Simulation summary

[r2SCAN ΔSCF on r2SCAN+rVV10 geometries] clean In₀.₅Ga₀.₅As(110), surface As atom (bonded to Ga and 2 In; level with the surface's top heavy atom; one of 3 alike) (remark: its lab check passed, but had no case like this; the alloy is an ordered stand-in; its calibration, in a metal, may not carry over): core-level As 3d5/2 binding energy (from the vacuum level, calibrated to one measured line) = 45.30 eV
[HSE06 ΔSCF on r2SCAN+rVV10 geometries] clean GaAs(110), surface As atom (bonded to 3 Ga, and to Si of the adsorbate; 0.4 Å below the adsorbate-free surface's top heavy atom) beside reacted SiH2Cl2 (split into ClH2Si (on As) and Cl (on Ga)), coverage 0.74 per nm² (remark: its lab check passed, but had no case like this; its calibration, in a metal, may not carry over; other products may be lower): core-level As 3d5/2 binding energy (from the vacuum level of the adsorbate-free surface, calibrated to one measured line) = 46.27 eV